Calculated properties

r2SCAN meta-GGA run on Pu2Rb5F12 (C2/m) finished: nearest-neighbour Pu–F distance = 2.26 Å, nearest-neighbour Rb–F distance = 2.75 Å